HISS gives a neutral O vacancy in ScNiNO (Pmmm) (32 atoms per supercell) a calculated largest energy gap near the Fermi level of 2.475 eV, a calculated E_LUMO − E_HOMO of 2.475 eV, a net magnetic moment of the simulation cell (spin only) of 0.000 Bohr magnetons and a largest local magnetic moment (spin contribution) of 1.701 Bohr magnetons.
DFT-PBEsol gives the La₃Co (0 0 1) surface (Pnma) (16.2-Å-thick slab) a density of electronic states g(E) within roughly 0.2 eV on either side of the Fermi level of 1.184 states/eV per atom.
DFT-r2SCAN predicts that Sr₂BiSbO₆ (R3) (remark: doubtful: the cell and its end members may not have kept one structure) has a SrBiO₃–SrSbO₃ mixing energy (R3 endmembers as reference) of -153.0 meV atom⁻¹.
BEEF-vdW gives the MgNb₂Rh₃ (1 1 0) surface (P4/mmm) (6.2-Å-thick slab) (remark: doubtful: it includes the strain energy of another functional's geometry) a surface energy per unit area of 1.97 J m-2.
PBEsol+DMFT gives CoMnS₃ (P2₁/m) a largest screened d-shell local moment in the paramagnetic phase of 2.395 Bohr magnetons and a maximum short-time (τ = 0) d-shell moment of 2.834 Bohr magnetons.
DFT-HSE06 gives the Nb₃Au₂ (1 1 0) surface (I4/mmm) (9.5-Å-thick slab) a density of electronic states g(E) within roughly 0.2 eV on either side of the Fermi level of 0.528 states/eV per atom.
DFT-r2SCAN gives a neutral Mg vacancy (site 1 of 2) in MgZnO2 (Pmc21) (32-atom cell) a net magnetic moment of the simulation cell (spin only) of 2 Bohr magnetons and a largest local magnetic moment (spin contribution) of 0.473 Bohr magnetons.
DFT-PBEsol gives a neutral Tc interstitial in CsTcCl6 (R-3m) (32-atom cell, from the pure elements) a formation energy of 2.11 eV.